DFT results

When the (100) face of SnSi3 (P2/m, No. 10) (H-terminated 5.7 Å slab) is calculated with SevenNet-l3i5 (machine-learned potential), the surface energy referenced to the bulk and molecular H2 is 0.197 J/m2.

When the (010) face of SnGe2 (Imm2, No. 44) (H-terminated 12.8 Å slab) is calculated with PBE+D3, the surface energy referenced to the bulk and molecular H2 is 0.546 J/m2.

When the (10-10) face of 4H-SiC (H-terminated 8.0 Å slab) is calculated with PET-OMAD-S (machine-learned potential), the surface energy referenced to the bulk and molecular H2 is -0.030 J/m2.

We ran MACE-MPA-0 (machine-learned potential) on the (0001) face of SnGe (R-3m, No. 166) (H-terminated 14.1 Å slab) and found that its surface energy referenced to the bulk and molecular H2 is 0.306 J/m2.

We ran GGA-PBE on the (110) face of C (Fd-3m, No. 227) (H-terminated 6.3 Å slab) and found that its surface energy referenced to the bulk and molecular H2 is -0.806 J/m2.

When the (11-20) face of SiGe (R-3m, No. 166) (H-terminated 7.9 Å slab) is calculated with GGA-PBEsol (remark: doubtful: it includes the strain energy of another functional's geometry), the surface energy referenced to the bulk and molecular H2 is 0.260 J/m2.

We ran SevenNet-l3i5+D3(BJ) (machine-learned potential) on the (11-20) face of hexagonal-diamond Ge (H-terminated 12.0 Å slab) and found that its surface energy referenced to the bulk and molecular H2 is 0.593 J/m2.

When the (11-20) face of hexagonal diamond Si (H-terminated 7.7 Å slab) is calculated with MACE-MPA-0 (machine-learned potential), the surface energy referenced to the bulk and molecular H2 is 0.034 J/m2.

We ran r²SCAN on the (110) face of gray tin (Sn) (H-terminated 14.1 Å slab) (remark: doubtful: it includes the strain energy of another functional's geometry) and found that its surface energy referenced to the bulk and molecular H2 is 0.490 J/m2.

When the (100) face of Ge2Si (Pmn21, No. 31) (H-terminated 7.8 Å slab) is calculated with RPBE (remark: doubtful: it includes the strain energy of another functional's geometry), the surface energy referenced to the bulk and molecular H2 is 0.261 J/m2.

When the (11-20) face of Sn2GeSi (R3m, No. 160) (H-terminated 4.2 Å slab) is calculated with LDA, the surface energy referenced to the bulk and molecular H2 is 0.168 J/m2.

When the (100) face of SnSiGe2 (Pmn21, No. 31) (H-terminated 8.2 Å slab) is calculated with r²SCAN, the surface energy referenced to the bulk and molecular H2 is 0.281 J/m2.

When the (11-20) face of Sn3Ge (P3m1, No. 156) (H-terminated 6.8 Å slab) is calculated with LDA (remark: doubtful: it includes the strain energy of another functional's geometry), the surface energy referenced to the bulk and molecular H2 is 0.366 J/m2.

When the (010) face of Sn2SiGe3 (Cm, No. 8) (H-terminated 4.3 Å slab) is calculated with PET-OMat-S (machine-learned potential), the surface energy referenced to the bulk and molecular H2 is 0.243 J/m2.